Computed values

rev-vdW-DF2 predicts that the reaction MoO2Cl2* + Al* → MoO2Cl* + AlCl* on Mo(111) has a r(Mo···Cl) of the scissile bond in the transition structure of 2.78 Å, a transition-state Cl–Al distance for the bond being formed of 2.61 Å, an absolute value of the transition-state imaginary frequency, frozen slab of 78 cm⁻¹, a net Bader charge of the adsorbate at the transition state of -1.59 e and a ZPE correction to the forward barrier of 0.00 eV.